First-principles data

PBEsol on r²SCAN geometries gives one impact of a neutral 25 eV Ar atom on silicon (100) (clean p(2×2) buckled-dimer starting surface, added fluorine coverage 13.5 nm⁻²) (incident along the normal, aimed at a point 0.1 Å from the highest atom, which is F, on a line that passes 0.10 Å from F 1.0 Å above the top and 1.01 Å from Si 0.2 Å below the top, slab at 0 K, at the moment of the greatest force on the projectile) (remark: not checked against measurements; one trajectory, not a mean) a potential energy (relative to the slab at rest and the projectile far away) of 9.06 eV.
RPBE on r²SCAN geometries predicts that one impact of a neutral 50 eV Ar atom on clean TiN(100) (incident along the normal, aimed at a point 0.1 Å from the middle of the widest gap between the top atoms, on a line that passes 1.40 Å from N at the top and 1.58 Å from N at the top, slab at 0 K, at the moment of the greatest force on the projectile) (remark: not checked against measurements; one trajectory, not a mean) has a potential energy (relative to the slab at rest and the projectile far away) of 21.39 eV.
PBEsol on r²SCAN geometries gives one impact of a neutral 25 eV H atom on NH2- and NH-terminated a-Si3N4 (rearranged structure) (incident along the normal, on a line that passes 1.12 Å from N 4.2 Å below the top and 0.41 Å from Si 5.2 Å below the top, slab at 0 K, at the moment of the greatest force on the projectile) (remark: not checked against measurements; one trajectory, not a mean; a learned potential made the glass) a potential energy (relative to the slab at rest and the projectile far away) of 17.98 eV.
r²SCAN+rVV10 on r²SCAN geometries predicts that one impact of a neutral 50 eV Ar atom on low-cristobalite SiO2(101) carrying 4.9 non-geminal silanols per nm², with 2.5 HF per nm² added (incident along the normal, on a line that passes 1.30 Å from O 1.1 Å below the top and 0.26 Å from Si 2.1 Å below the top, slab at 0 K, at the moment of the greatest force on the projectile) (remark: not checked against measurements; one trajectory, not a mean) has a potential energy (relative to the slab at rest and the projectile far away) of 25.75 eV.
r²SCAN gives one impact of a neutral 25 eV Ar atom on adsorbate-free monoclinic HfO2(001) surface after reconstruction (incident along the normal, on a line that passes 1.65 Å from O 0.1 Å below the top and 1.17 Å from O 1.7 Å below the top, slab at 0 K, at the moment of the greatest force on the projectile) (remark: not checked against measurements; one trajectory, not a mean) a potential energy (relative to the slab at rest and the projectile far away) of 7.72 eV.
r²SCAN gives one impact of a neutral 25 eV Kr atom on Cu(111) without adsorbates (incident along the normal, on a line that passes 0.71 Å from Cu at the top and 1.90 Å from Cu at the top, slab at 0 K, at the moment of the greatest force on the projectile) (remark: not checked against measurements; one trajectory, not a mean) a potential energy (relative to the slab at rest and the projectile far away) of 11.10 eV.